MS1 gives monoclinic Fe₆CoNi₅ in P2/m a magnetic moment of 1.76 μ_B/atom.